Simulation summary

formula	system	method	remark	Arrhenius activation energy of molecular desorption at 250 °C [eV]	log10(k_des/s⁻¹) for molecular desorption at 150 °C	log10(k_des/s⁻¹) for molecular desorption at 250 °C
amorphous Al2O3 with 7.2 OH per nm²	Mo(CO)6 adsorbed on a full inhibitor layer of butylphosphonic acid (bound by BuPO3H2 + OH* → PC4H10O3* + H2O; 5.4 per nm²), 1.11 nm² cell	transition-state theory on HSE06-D3(BJ)//r2SCAN+rVV10	not checked against measurements; one patch of a glass that a learned potential made; the reference layer relaxed to a lower form; the slab has a lower form; with estimated vibrations	0.37	11.9	12.8